Computed values

At the scalar-relativistic ωB97M-V level, an isolated neutral Y–Tl atom pair (lowest-lying state found, measured from the free-atom dissociation limit) (remark: not checked against measurements; lacks spin-orbit coupling, which matters here) shows a two-body interaction energy at 1.8 Å separation of 12.82 eV, a two-body interaction energy at 2 Å separation of 5.883 eV, a two-body interaction energy at 2.2 Å separation of 2.288 eV, a two-body interaction energy at 2.4 Å separation of 0.410 eV and a two-body interaction energy at 2.6 Å separation of -0.480 eV.

According to scalar-relativistic MP2, an isolated pair of neutral Be and Sb atoms (lowest electronic state found, relative to the separate atoms) (remark: not checked against measurements) has a two-body interaction energy at 0.4 Å separation of 832.7 eV, a two-body interaction energy at 0.45 Å separation of 619.4 eV, a two-body interaction energy at 0.5 Å separation of 472.5 eV, a two-body interaction energy at 0.6 Å separation of 280.7 eV, a two-body interaction energy at 0.7 Å separation of 168.6 eV and a two-body interaction energy at 0.8 Å separation of 104.1 eV.